{"formula": "Al", "sg": "Fm-3m, no. 225", "case": "cleavage along the (211) plane, interlayer spacing 0.81 Å at the cleavage plane", "xc": "r²SCAN", "remark": "not checked against measurements", "Griffith work of fracture after relaxation in a 1×1 in-plane cell (both fracture surfaces together) [J/m²]": 2.20, "ideal work of separation W_sep to create two unrelaxed surfaces [J/m²]": 2.24, "theoretical cohesive strength for rigid-block separation [GPa]": 14.2, "opening displacement at peak traction [Å]": 0.54, "unrelaxed work of separation per bond broken [eV]": 0.27}
{"formula": "Cu", "sg": "Fm-3m, no. 225", "case": "brittle cleavage along a (111) sheet of Li solutes occupying Cu lattice sites, Li areal density 4.52 nm⁻², i.e. 1 per 4 in-plane primitive cells, uncharged cell, interlayer spacing 2.06 Å at the cut", "xc": "r2SCAN+rVV10 on r2SCAN geometries", "remark": "not checked against measurements", "relaxed work of separation W_sep (both surfaces combined) [J/m²]": 3.36}